| Formula | Space group | System | Functional | Remark | Surface energy [J/m²] |
|---|---|---|---|---|---|
| intermetallic AgCu6 | Immm | (100) slab, slab thickness = 5.3 Å | hybrid DFT (HSE06) | doubtful: it includes the strain energy of another functional's geometry | 1.36 |